DFT results

Crystal, Space group, Case, Theory, Remark, Surface energy [J/m²]
ullmannite-type BiIrSe, -, (210) surface, DFT (r2SCAN), may be polar, 1.1
(S4)(S6)(As4O6)2, No. 8, (11-2) surface, r2SCAN+rVV10, -, 0.2
CaPtSi, P213, (100) surface, DFT (r2SCAN), -, 1.4
orthorhombic beryllium silicon nitride, -, (210) surface, DFT (r2SCAN), may be polar, 2.8
chalcopyrite ZnGeSb2, -, (116) surface, DFT (r2SCAN), -, 0.6
K4BeSb2, No. 166, (10-11) surface, r2SCAN+rVV10, -, 0.2
Sr3Mg2CdZn3Sb6, No. 157, (21-31) surface, DFT (r2SCAN), -, 0.4
MnFe3Co4, No. 229, (310) surface, DFT (r2SCAN), -, 2.9
C15 Laves phase BaPd2, -, (100) surface, r2SCAN+rVV10, -, 1.2
CuAl2-type dimolybdenum boride, -, (332) surface, DFT (r2SCAN), -, 3.3
InAl2Sb3, No. 156, (11-20) surface, r2SCAN+rVV10, -, 0.7
YThB5, No. 15, (100) surface, DFT (r2SCAN), -, 1.8
In8SnO8, Fm-3m, (210) surface, DFT (r2SCAN), -, 0.4
LiAlCr4O8, No. 216, (110) surface, r2SCAN+U, -, 1.8
BaGa2SnO6, C2/m, (001) surface, DFT (r2SCAN), -, 0.8
platinum(IV) selenide (PtSe2), No. 166, (0001) surface, r2SCAN+D4, -, 0.1